At the HSE06+D3 level, As2S2Se (R3m) (biaxially strained by +1% in the (0001) plane) shows a volume of 21.3 Å³ per atom.
At the HSE06 level, YSc2GaN4 (P1) (P1 chemical order, 54% hetero-pairs) shows a density of 5.390 g/cm³, a mean distance to the nearest neighbour of 2.199 Å, a lattice constant a of 5.510 Å, a lattice constant b of 6.397 Å and a lattice constant c of 6.472 Å.